Simulation summary

Cd2ZnS2Se (I-4m2); Stillinger-Weber (force field); cell volume per atom 24 A^3/atom
Al<sub>3</sub>PAs<sub>2</sub> (Imm2); PBEsol (remark: without LO-TO splitting); ω<sub>max</sub>(Γ) 417 cm-1
La<sub>3</sub>TiAl<sub>2</sub>O<sub>9</sub> (P4/mmm), +2% (001) biaxial strain; PBEsol; total magnetic moment per atom 0.0 Bohr magnetons per atom
Bi4PO4I (C2/m); mBJ; hole conductivity effective mass (directional harmonic mean) 0.856 m_0
rock-salt NbC (Fm-3m), +2.4% biaxial strain in the (001) plane; PBEsol; crystal density 7.609 g/cc; ⟨d<sub>NN</sub>⟩ 2.207 Å; shortest Nb–neighbor distance in the first coordination shell 2.207 Å; d<sub>max</sub> from Nb to its first coordination shell 2.277 Å; relative change in the (001) interplanar spacing -0.758 %; vs observed: unstrained NbC (fcc, Fm-3m): density = 7.8 g/cm³ (pyrolytic deposit)
HfFe<sub>6</sub>Ga<sub>6</sub> (Immm), biaxially strained by +3% in the (001) plane, cell otherwise fixed; PET-OMat-S (machine-learned potential); strain-induced change in total energy 21.20 meV/atom; half-trace of the in-plane stress tensor (compression negative) 7.726 GPa
Cd<sub>3</sub>InScO<sub>6</sub> (R3m); SevenNet-l3i5 (machine-learned potential); cell volume per atom 15 A^3/atom
zinc-blende GaN (F-43m); PBEsol; unit cell dimension a 4.499 Å; crystal density 6.107 g/cc; ⟨d<sub>NN</sub>⟩ 1.948 Å; vs observed: a = 4.52 Å (β), density = 6.095 g/cm³ (zincblende)